First-principles data

the reaction cyclo[C(CHCH3)CHCHCHCHCH]* + O* → cyclo[C(CHCH2)CHCHCHCHCH]* + OH* on Ru(10-11); RPBE//rev-vdW-DF2 (remark: not checked against measurements); ΔE_rxn (species adsorbed separately) 0.26 eV
Si0.5Ge0.5(100)(2×1) with one F per dimer atom, etch step (*Ge)(*GeF)(*Si)SiF + H(g) → (*Ge)(*Si)SiHF + *GeF• (H• breaking the Si-Ge dimer bond, from the Si side), initial bond lengths at one Si site: Si–F 1.59 Å, Si–Si 2.36 Å, Si–Ge 2.39 and 2.47 Å, cell area 1.22 nm²; r2SCAN+rVV10 (remark: not checked against measurements; one random arrangement of the alloy); product energy with respect to the separated reactants -1.93 eV
reaction Al(N(CH3)2)2* → Al(N(CH3)2)* + N(CH3)2* on Al-terminated Al3Ta(110); r2SCAN+rVV10//rev-vdW-DF2 (remark: this method puts whole depositions too far uphill); ΔE_rxn (species adsorbed separately) 0.61 eV
the reaction cyclo[CH2CH2CH2CH2CH2CH2CH2CH]* → cyclo[CH2CH2CH2CH2CH2CH2CHCH]* + H* on Ir(111); rev-vdW-DF2 (remark: not checked against measurements); ΔE_rxn (species adsorbed separately) -0.41 eV
amorphous SiO2 with 4.1 OH per nm², reaction O-[C4H12NSi]* + Hf(NEtMe)4 → O-Hf(NEtMe)3* + [C4H12NSi]NEtMe (Hf(NEtMe)4 = tetrakis(ethylmethylamido)hafnium) at a full inhibitor layer of bis(dimethylamino)dimethylsilane (bound by SiMe2(NMe2)2 + H* → SiC4H12N* + C2H7N; 2.1 per nm²), 1.45 nm² cell; ωB97M-V//r2SCAN+rVV10 (remark: not checked against measurements; one patch of a glass that a learned potential made; the separated products may be too high; the slab has a lower form); reaction energy including product desorption, relative to the separated reactants -0.27 eV
reaction MoCp2* + H* → Mo(Cp)* + CpH* on Si-terminated Mo3Si(110); optB88-vdW//rev-vdW-DF2 (remark: this method puts whole depositions too far uphill); ΔE_rxn (species adsorbed separately) -1.52 eV
amidinate ligand loss from Al(N(CH3)2)(Me-amd)* to give Al(N(CH3)2)* and Me-amd* on Al/Ir-terminated IrAl(110), Me-amd: N,N'-dimethylacetamidinate; rev-vdW-DF2 (remark: this method puts whole depositions too far uphill); ΔE_rxn (species adsorbed separately) 0.43 eV
cyclo[CH(SiI)CHCHCHCH](ads) → Cp(ads) + SiI(ads) on the mixed Ru/Si-terminated (110) surface of CsCl-structured RuSi; optB88-vdW//rev-vdW-DF2 (remark: not checked against measurements); ΔE_rxn (species adsorbed separately) 0.46 eV
the reaction BHF* → BH* + F* on Rh(211); RPBE//rev-vdW-DF2 (remark: not checked against measurements); ΔE_rxn (species adsorbed separately) -0.20 eV
the reaction CH3CH* → CH3C* + H* on Mo/N-terminated β-Mo2N(001); r2SCAN+rVV10//rev-vdW-DF2 (remark: not checked against measurements); ΔE_rxn (species adsorbed separately) -0.61 eV
formation of CH3CH(CH3)CH3* and RhCl2* from Rh(CH3CH(CH2)CH3)Cl2* and H* on the Al/Rh-terminated (110) facet of RhAl; RPBE//rev-vdW-DF2 (remark: this method puts whole depositions too far uphill); ΔE_rxn (species adsorbed separately) -0.74 eV
the reaction CCHCCHCO* → CHCCHC* + CO* on Ni(111); optB88-vdW//rev-vdW-DF2 (remark: not checked against measurements); ΔE_rxn (species adsorbed separately) -0.69 eV
bare (111) face of copper, reaction CoCp2 → C10H9Co* + H* (by C-H scission; CoCp2 = bis(cyclopentadienyl)cobalt) at a full inhibitor layer of aniline (bound by aniline → C6H6N* + ½ H2; 5.4 per nm²), less one molecule per cell,, surface cell area 1.48 nm²; optB88-vdW//r2SCAN+rVV10 (remark: not checked against measurements); reaction energy to the adsorbed products, relative to the separated reactants 2.24 eV
reaction MoO(acac)2(OH)* → MoO2(acac)2* + H* on Mo(110), acac: acetylacetonate; rev-vdW-DF2 (remark: this method puts whole depositions too far uphill); ΔE_rxn (species adsorbed separately) -0.15 eV
bare (111) face of platinum, reaction Ru(PhEt)(Et-chd) → Ru(Et-chd)* + PhEt* (Ru(PhEt)(Et-chd) = (1-ethyl-1,4-cyclohexadiene)(ethylbenzene)ruthenium), surface cell area 1.07 nm²; r2SCAN+rVV10 (remark: not checked against measurements; its electronic state is in doubt); reaction energy to the adsorbed products relative to the separated reactants (annealed surface) -3.89 eV
reaction Ti(N(CH3)2)2* → Ti(N(CH3)2)* + N(CH3)2* on Si-terminated C49-TiSi2(021) (axes a < c < b); RPBE//rev-vdW-DF2 (remark: this method puts whole depositions too far uphill); ΔE_rxn (species adsorbed separately) -0.38 eV
reaction TaH2Cp2* → TaHCp2* + H* on Si-terminated TaSi2(10-12); r2SCAN+rVV10//rev-vdW-DF2 (remark: this method puts whole depositions too far uphill); ΔE_rxn (species adsorbed separately) 0.08 eV
amorphous Si:H at 10 at.% H concentration (cell composition H12Si108), reaction Si-H + HF → Si-F + H2 of one molecule with one Si-H bond, at one 1.49 Å bond picked as typical, with the attacked Si bonded to 2 H and 2 Si, and the leaving H to 1 Si; r2SCAN on r2SCAN+rVV10 geometries (remark: the same calculation in r2SCAN+rVV10 missed its lab check on reaction energies; a learned potential made the glass; some cells of the glass have a lower form); net reaction energy (zero at infinitely separated molecule and glass, byproduct evolved as free gas, exothermic negative) -0.96 eV
reaction TiCpCl3* → TiCpCl2* + Cl* on Si-terminated TiSi(210) (axes b < c < a); RPBE//rev-vdW-DF2 (remark: this method puts whole depositions too far uphill); ΔE_rxn (species adsorbed separately) -0.53 eV
Cl/Si(100)-(2×1) at one Cl per dimer atom, reaction B2H6 → B2H5* + H* (opening one of the surface's Si-Si bonds), surface cell area 1.18 nm²; HSE06-D3(BJ)//r2SCAN+rVV10 (remark: not checked against measurements); reaction energy to the adsorbed products, relative to the separated reactants 0.89 eV
the reaction CoH(PF3)3* → Co(PF3)3* + H* on Co/Si-terminated CoSi(100); r2SCAN+rVV10//rev-vdW-DF2 (remark: this method puts whole depositions too far uphill; the energy of spin polarization is rev-vdW-DF2's; the slab's lower magnetic state isn't used); ΔE_rxn (species adsorbed separately) -0.09 eV
Al(CH3CH(CH2)CH3)2F* → Al(CH3CH(CH2)CH3)F* + CH3CH(CH2)CH3* on the Al/Ni-terminated NiAl(110) surface; optB88-vdW//rev-vdW-DF2 (remark: this method puts whole depositions too far uphill); ΔE_rxn (species adsorbed separately) 0.33 eV
HCl* + O* → OH* + Cl* on CoAl (110), mixed Al–Co terminated surface; RPBE//rev-vdW-DF2 (remark: not checked against measurements); ΔE_rxn (species adsorbed separately) -1.02 eV
bare TiN(100), reaction Ta(NMe2)5 → C10H29N5Ta* + H* (by C-H scission, with the H going to the surface's N; Ta(NMe2)5 = pentakis(dimethylamido)tantalum), 1.16 nm² cell; rev-vdW-DF2//r2SCAN+rVV10 (remark: not checked against measurements); reaction energy to the adsorbed products, relative to the separated reactants -0.73 eV
the reaction CHCHCH* → C2H2* + CH* on Si-terminated IrSi(011) (axes b < a < c); r2SCAN+rVV10//rev-vdW-DF2 (remark: not checked against measurements); ΔE_rxn (species adsorbed separately) 1.20 eV
elementary step *OH → *H + *O on the Al-terminated (110) surface of Al3Ti; RPBE//rev-vdW-DF2 (remark: not checked against measurements); ΔE_rxn (species adsorbed separately) -0.43 eV
the reaction SiH4* → SiH3* + H* on Si-terminated tetragonal MoSi2(112) precovered with 7.3 O per nm², 1.24 nm² cell; rev-vdW-DF2 (remark: not checked against measurements; the surface itself rearranges; the layer rearranges into a lower form than its reference; the layer has a lower arrangement that the search missed; may include a further rebuilding of the surface); ΔE_rxn (species adsorbed separately) -1.18 eV
fragmentation Ta(CH3O)(NH)(a) → Ta(NH)(a) + CH3O(a) on (10-11)-oriented ε-TaN with nitrogen termination; optB88-vdW//rev-vdW-DF2 (remark: this method puts whole depositions too far uphill); ΔE_rxn (species adsorbed separately) 0.14 eV
bare (110) face of tungsten, reaction pyrrole → NC4H4* + H* (by N-H scission), surface cell area 1.13 nm²; optB88-vdW//r2SCAN+rVV10 (remark: not checked against measurements); reaction energy to the adsorbed products, relative to the separated reactants -2.33 eV
hydrogenated amorphous silicon carbonitride (SiCN:H) with 39% H (modelled as Si36N22C28H54), reaction Si-C + HF → Si-F + H-C of one molecule with one Si-C bond, at one 1.85 Å bond picked as typical, with the attacked Si bonded to 1 H, 1 N and 2 C, and the leaving C to 1 H and 3 Si at angles of 106°, 110° and 116° to the bond; rev-vdW-DF2 on r2SCAN+rVV10 geometries (remark: the same calculation in r2SCAN+rVV10 missed its lab check on reaction energies; the glass is a bond-switching model); reaction energy relative to the gas-phase molecule and the pristine glass (negative = exothermic) 0.25 eV
Hf(CH2)_ads → Hf_ads + CH2_ads on Hf/N-terminated HfN(100); optB88-vdW//rev-vdW-DF2 (remark: this method puts whole depositions too far uphill; the program warned about an electronic state); ΔE_rxn (species adsorbed separately) 1.44 eV
bare RuO2(110), reaction aniline → NHPh* + H* (by N-H scission), 1.18 nm² cell; RPBE//r2SCAN+rVV10 (remark: not checked against measurements; its electronic state is in doubt; r2SCAN+rVV10's magnetism here may be an artefact); reaction energy to the adsorbed products, relative to the separated reactants -0.53 eV